Simulation summary

ZrBi (No. 198), neutral vacancy on the Bi sublattice (VBi), 32-site supercell
functional: r²SCAN+D3(BJ)-ATM+SOC
average DOS within approximately ±0.4 eV of the Fermi level: 0.585 states/eV per atom